According to PBE+D3(BJ), ZnSe2O5 (space group C2/c) has a computed energy band gap of 3.02 eV.
According to PBE, ZrV2P12 (space group C2/c) has a highest spin magnetic moment among all atomic sites of 1.110 μ_B.
According to PBEsol, AgSrAs (silver strontium arsenide) (space group P4_2/mmc) has an electron effective mass m* of 0.16 m_0.
According to PBE, an atomically thin sheet of CdInAlS4 (cadmium indium aluminum sulfide) has an electron effective mass m* of 0.21 m_0.
According to LDA (VWN), GeBi3SbTe7 (space group P3m1) (+3% (0001) biaxial strain) has a computed direct band gap of 0.172 eV.
According to PBE, an atomically thin sheet of BiTeI (biaxially strained in plane by +1.5%) (remark: doubtful) has an IP of 5.75 eV.
At the PBEsol level, CdNaO2 (cadmium sodium oxide) (space group P4/mmm) (remark: without LO-TO splitting) shows a highest Γ-point phonon frequency of 449 1/cm.
At the PBEsol level, Mg5ZnSe6 (magnesium zinc selenide) (space group C2/m) shows a V/N of 19.9 A^3/atom.
At the PBE level, Sc2V3Sn intermetallic (space group P6_3/mmc) shows a lattice constant a of 5.237 angstrom and a unit-cell parameter c of 9.159 angstrom.
According to PBE, YScF6 (yttrium scandium fluoride) (space group P-3m1) has a crystallographic density Dx of 3.756 g/cm^3, a mean distance to the closest neighbouring atom of 2.173 angstrom, a lattice constant a of 3.873 angstrom, a unit-cell parameter c of 8.433 angstrom and an average distance from the Y site to its 8 nearest neighbors of 2.272 angstrom.
According to GW (G0W0 from PBE), H2Se (space group P42nm) has a computed energy band gap of 5.58 eV.
At the PET-MAD-S 1.6 (machine-learned potential) level, Pd3CoGeSi3 (space group Pm) (at 8 GPa) shows a V/N of 13.6 A^3/atom.